| Formula | Space group | System | Functional | Remark | Result |
|---|---|---|---|---|---|
| clean Si0.25Ge0.75(001)-2×1 | - | band of the Si-Si stretch of SiH2 bonded to two Si (mixed with the Si-Si stretch of SiH3 bonded to Si; motion of the slab's own bonds; one mode per cell) at the reacting site after the step Si2H6(g) → Si2H5* + H* (at the two atoms of one dimer (bare Si and bare Si)), 2.5 nm² cell | PBEsol | the product may have lower forms | mean length of the bonds involved in the stretch 2.342 angstrom |
| ceria (CeO2) | Fm-3m | As on Ce's site, in the growth that favours it most, with chemical potentials relative to the elements of -1.98 eV for As and -8.97 eV for Ce | r²SCAN with HSE06 band edges | not checked against measurements | formation energy at the VBM for charge state +1 -0.76 eV; formation energy with the Fermi level at midgap 1.05 eV |
| amorphous In-Zn oxide (In:Zn = 1:1) | - | O atom (bonded to 1 In and 3 Zn; 3.29 Å from the defect) at interstitial H (charge +1; as a hydroxyl; nearest metals Zn at 2.2 Å, Zn at 2.3 Å, In at 2.4 Å, Zn at 2.8 Å and In at 2.9 Å) | HSE06 on r²SCAN geometries | such values missed their lab check; a learned potential made the glass | ¹⁷O quadrupole coupling C_Q (eQV_zz/h) -2.34 MHz |
| the reaction CH3N(C)CH2CH(CH3)O* → CH3N(C)CH2CH(CH2)O* + H* on Ni(111) | - | - | r²SCAN+rVV10//rev-vdW-DF2 | not checked against measurements | ΔE_rxn (species adsorbed separately) 0.63 eV |
| Si4O5N2/Si(001) interface | - | Si dangling bond (backed by three Si, a model of the Pb1 centre) near the interface, 1.0 Å into the Si from interface 2, total charge 0, reaction: Si• + H2O → Si-OH + H | HISS | one path at one site in one model; the bonds that change differ from those named; the released atom ends up bonded, not free; not checked against measurements | apparent reaction barrier measured from the isolated neutral dangling bond and gaseous H2O 1.34 eV; final-state energy, EFS, with the bare neutral dangling bond and H2O in the gas phase as the energy zero 0.78 eV |
| c-Si | - | substitutional Mg, charge 0, spin 1, about C3v symmetry, nucleus: Mg with 4 Si at 2.49 to 2.61 Å, part of the defect, 2.58 Å from the atom with the most spin | HSE06 | rough, as it's sensitive to the k-mesh | ²⁵Mg NQCC -13.5 MHz; electric field gradient asymmetry parameter 0.00 |
| dissociation of adsorbed SiI into adsorbed I and Si on Si-terminated tetragonal MoSi2(112) | - | - | optB88-vdW//rev-vdW-DF2 | the same calculation in rev-vdW-DF2 missed its lab check; the surface itself rearranges | activation energy from the adsorbed reactant 0.00 eV |
| amorphous Ga2O3 | - | O atom (of those within 4 Å) whose 1s level changes most at an O vacancy holding one H (charge -1; with two electrons trapped on metals) | HSE06 ΔSCF on r²SCAN geometries | not checked against measurements; a learned potential made the glass; without the cell's charged background, about 0.2 eV higher per unit of positive charge; some sites include a lasting rearrangement of the glass; most sites are probably less stable than at charge +1 | O 1s ⟨ΔEb⟩ over 12 sites (zero at the mean O binding energy of the film without defects) -0.40 eV; minimum ΔEB(O 1s) over 12 sites, referenced to the mean for O in the defect-free film -1.10 eV; ΔBE(O 1s) relative to the O mean in the defect-free film (max of 12 sites) 0.53 eV |
| the aqueous cleavage of the Sn-O bond of Sn(OH)3-OGa(OH)2(H2O) (a cluster model of an oxide of In, Ga, Zn or Sn, such as IGZO or ITO) by HCl | - | 3 further explicit waters, etchant at 1 mol/L, its parts already together, a path on which the metal first binds the new group | LC-ωPBE-D3(BJ)/SMD//B3LYP-D4 | this method missed its lab check; the metal has fewer neighbors than in many solids, so may react far more easily than its film; the metal may hold too few waters; ωB97M-V's barriers on metals are below measured ones; forms with a further bridge, which can be much lower, were left out | ΔG‡ at 25 °C (maximum rise in G from the reactants or any prior minimum) 48.8 kJ/mol; log10 k (Eyring, per bond, k in s⁻¹, 25 °C, 1 M preassociated etchant) 4.2 |
| Cu(111) (clean surface) | - | reaction Hf(OiPr)4 → C12H27HfO4* + H* (by C-H scission; Hf(OiPr)4 = tetraisopropoxohafnium) at a full inhibitor layer of butanethiol (bound by BuSH → C4H9S* + ½ H2; 6.1 per nm²), 1.48 nm² cell, gas at 10 Pa | transition-state theory on optB88-vdW//r²SCAN+rVV10 | not checked against measurements; a surface atom is drawn up, over an unknown barrier; from a constrained structure, not a true saddle; the final products' energy is unknown; with estimated vibrations | base-10 logarithm of the per-site net rate in s⁻¹ at 150 °C, assuming no competing reactions -32.8; base-10 logarithm of the per-site net rate in s⁻¹ at 250 °C, assuming no competing reactions -27.3; base-10 logarithm of the per-site net rate in s⁻¹ at 350 °C, assuming no competing reactions -23.6 |
| SiCl2OCH(CH3)2(a) → SiClOCH(CH3)2(a) + Cl(a) step on the C49-TiSi2(021) slab terminated by Si (bulk cell with a < c < b) | - | - | r²SCAN+rVV10//rev-vdW-DF2 | not checked against measurements | ΔE_rxn (species adsorbed separately) -0.47 eV |
| dissociative ionization of gas-phase ICl3 by electron impact to give ICl2⁺ + Cl + 2e⁻ | - | - | B2GP-PLYP-D3(BJ)//ωB97X-D3(BJ) | not checked against measurements | minimum energy thermochemically required for the reaction at 0 K 10.51 eV |
| dissociation of adsorbed CH3CHCH2 into adsorbed CH3CHCH and H on Ir(111) | - | - | harmonic transition-state theory on rev-vdW-DF2 | this method missed its lab check on barriers | log10 kf(200 °C) in s⁻¹ 11.2; log10 kf(300 °C) in s⁻¹ 11.4; log10 kf(400 °C) in s⁻¹ 11.6; log10 of the reverse rate constant in s⁻¹ at 300 °C, per site at unit coverages 8.5; base-10 logarithm of the reactive sticking coefficient at 300 °C 0.0 |
| Al5Mo | #167 | 0.2 at.% excess Mo | RPBE + transition-state theory with r²SCAN vibrations | the same calculation in r2SCAN missed its lab check on diffusion in compounds; a lower path may exist | Ea of Al net-transport diffusivity (not tracer) at 300 °C, ∥ c 1.01 eV; base-10 logarithm of the net-transport diffusion coefficient of aluminum along [001], as distinct from its tracer value, in cm²/s at 100 °C -16.1; base-10 logarithm of the net-transport diffusion coefficient of aluminum along [001], as distinct from its tracer value, in cm²/s at 300 °C -11.3; base-10 logarithm of the net-transport diffusion coefficient of aluminum along [001], as distinct from its tracer value, in cm²/s at 400 °C -10.0 |
| polar orthorhombic (Pca21) HfO2 with uncompensated vacancies on 4.69% of the O sites | - | stress-free, Hf32O61 cell | HSE06 | not checked against measurements | cell length a 5.243 angstrom; b-axis length 5.030 angstrom; c-axis lattice constant 5.036 angstrom |
| Mo(110) (clean surface) | - | MoOCl4 adsorbed on a full inhibitor layer of butanethiol (bound by BuSH → C4H9S* + ½ H2; 5.9 per nm²), less one molecule per cell,, 1.54 nm² cell | transition-state theory on optB88-vdW//r²SCAN+rVV10 | not checked against measurements; its electronic state is in doubt; the inhibitors move aside, over an unknown barrier; with estimated vibrations | Arrhenius parameter Ea of molecular desorption at 400 °C 4.26 eV; lg(k_des/s⁻¹), molecular desorption, T = 250 °C -23.5; lg(k_des/s⁻¹), molecular desorption, T = 400 °C -14.3; lg(k_des/s⁻¹), molecular desorption, T = 550 °C -8.5 |
| gaseous SiH2(CH2SiMe3) | - | name: dihydrido(trimethylsilylmethyl)silicon | ωB97M-V//ωB97X-D3(BJ) | not checked against measurements | adiabatic electron affinity EA_ad 1.36 eV |
| Fe(CO)4(NH3)⁻(g, loosely bound complex) → Fe(CO)3(NH3)⁻(g) + CO(g) | - | - | ωB97M-V//ωB97X-D3(BJ) | not checked against measurements; the double hybrid and the other functionals disagree; spin-contaminated | dissociation energy (T = 0 K) 1.74 eV |
| amorphous Al2O3 with 7.2 F per nm² | - | surface Al atom (bonded to F and 4 O, and to F of the adsorbate; 1.8 Å below the adsorbate-free surface's top heavy atom) beside intact adsorbed CHF3, coverage 0.90 per nm² | r²SCAN ΔSCF on r²SCAN+rVV10 geometries | its lab check passed, but had no case like this; one small patch, and a learned potential made the glass; the surface is metastable, as it has a lower form | XPS chemical shift of Al 2p3/2 from the substrate component 0.99 eV; initial-state Al 2p3/2 chemical shift referenced to the substrate signal 0.76 eV; final-state (screening) contribution to the Al 2p3/2 binding energy shift from the substrate line 0.23 eV |
| HF adsorbed on the clean, buckled-dimer Ge(100)-p(2×2) surface | - | coverage 0.78 per nm², intact | r²SCAN+rVV10 | - | surface distortion energy 0.03 eV; adsorbate preparation energy 0.01 eV; interaction energy of the deformed adsorbate and surface -0.36 eV; ΔEc,nl on adsorption (nonlocal dispersion term) -0.06 eV; ΔE_ZPE on adsorption 0.04 eV; maximum harmonic frequency of the adsorbate 3614 1/cm |
| gas-phase dissociative ionization e⁻ + PEt2 → PEt⁺ + C2H5 + 2 e⁻ | - | - | PBE0-D3(BJ)//ωB97X-D3(BJ) | not checked against measurements | minimum energy thermochemically required for the reaction at 0 K 10.79 eV |
| the aqueous cleavage of the Al-As bond of AlCl2(H2O)-AsH2 (a cluster model of AlAs) by acid hydrolysis with H3O⁺ | - | 3 further explicit waters, etchant at 1 mol/L, hydrolysis | B3LYP-D4/C-PCM | this method missed its lab check; the metal has fewer neighbors than in many solids, so may react far more easily than its film; the metal may hold too few waters; ωB97M-V's barriers on metals are below measured ones | ΔG(lower → upper point) at T = 25 °C using the barrier-determining pair from ωB97M-V 26.9 kJ/mol |
| borosilicate glass with four B to 15 Si (modelled as Si30B8O72) | - | reaction Si-O + H2O → Si-OH + H-O of one molecule with one Si-O bond, at one 1.63 Å bond picked as typical, with the attacked Si bonded to 4 O, and the leaving O to 2 Si at an angle of 140° to the bond | transition-state theory on r²SCAN+rVV10 | not checked against measurements; the glass is a bond-switching model; may be several orders of magnitude too high; no tunnelling or back reaction | log10 rate coefficient (s⁻¹, molecule already at the bond, 25 °C) -17.4; log10 of the reaction rate per bond in s⁻¹ at 25 °C, in equilibrium with the gas at 1 bar -17.4 |
| P21/c-phase ZrO2 with 6.25% of cation sites Y, 6.25% of cation sites Gd and 3.12% of O sites vacant to compensate charge | - | stress-free, one quasi-random Zr28Y2Gd2O62 cell | LDA | not checked against measurements; a more distorted form of the stress-free polar phase is lower | ΔE vs. Pca2_1 -29.5 meV per formula unit |
| diffusion of self-interstitial Al in the plane of the Σ3 (111)/[1-10] symmetric tilt GB in RhAl (CsCl prototype) | - | - | r2SCAN | not checked against measurements | barrier height for diffusive migration along [1-10] 1.23 eV; barrier height for diffusive migration along [11-2] 1.23 eV; excess migration barrier over bulk for the easiest direction 1.04 eV; migration barrier in the easiest direction minus the bulk's, plus the segregation energy -5.78 eV |
| fluorine-terminated rutile SnO2(110) at 9.3 F nm⁻² | - | reaction Sn* + 4 F* + 2 HCOOH(g) → Sn vacancy + SnF2(HCOO)2(g) + 2 HF(g) at a top Sn atom (originally bonded to 5 O and 1 F), 1.29 nm² cell | r²SCAN+rVV10 | this method missed its lab check on which materials etch; sensitive to the slab's thickness | overall reaction energy, normalised to the number of atoms removed 5.38 eV |
| RuAl(110) (clean surface) | - | O atom (bonded to C, and to Al and Ru of the surface) of intact adsorbed HCOOH, coverage 1.00 per nm² | r²SCAN ΔSCF on r²SCAN+rVV10 geometries | its lab check passed, but had no case like this; at best metastable, as a reacted form is lower | O 1s binding energy (referenced to the Fermi level, calibrated to one measured line) 531.37 eV |
| Si(OEt)4 adsorbed on hydroxylated monoclinic HfO2(-111), with 2.3 terminal OH, 2.3 bridging OH and 2.3 H2O per nm² | - | coverage 0.76 per nm², intact | r²SCAN+rVV10 | not checked against measurements | adsorption energy, defined as E(adsorbate/surface) − E(surface) − E(free adsorbate) -1.40 eV |
| amorphous GaZnO_x (Ga/Zn = 1/1) | - | Ga atom (bonded to 5 O at 1.86 to 2.06 Å), defect-free, quenched sample 2 | LAK on r²SCAN geometries | such values missed their lab check; a learned potential made the glass | ⁷¹Ga QCC (C_Q) 24.0 MHz |
| interfacial Re in the Mo(110)/Si3N4(0001) coincidence interface (beta polymorph of Si3N4) | - | one solute atom per 1.05 nm², matched at 15:2 surface cells, rotated by 19.5°, Si3N4 strained by 3.6% and 1.5% | r2SCAN | not checked against measurements; an idealized interface, with no sites tried inside the Si3N4; the fracture surfaces are metastable; may not be fully relaxed | free-surface segregation energy of a solute from a substitutional site in bulk Mo to the Mo fracture surface (negative if bound) -0.01 eV |
| one Ga atom on free-standing pristine monolayer 1H-WS2 | - | - | HSE06+rVV10 on r²SCAN+rVV10 geometries | not checked against measurements | through-plane migration barrier across the sheet from the landing site 5.56 eV |
| amorphous InGaZnO4 | - | O atom (bonded to 2 In, 1 Ga and 1 Zn; 2.03 Å from the defect) at an O vacancy holding two H (charge +2; as one H on metal and a hydroxyl; the missing O was bonded to 2 Ga and 1 Zn; nearest metals Ga at 2.0 Å, Zn at 2.1 Å, Ga at 2.5 Å, Ga at 3.1 Å and In at 3.4 Å) | LAK on r²SCAN geometries | such values missed their lab check; a learned potential made the glass; the sign means little, as η is near 1 | ¹⁷O quadrupole coupling C_Q (eQV_zz/h) -2.00 MHz |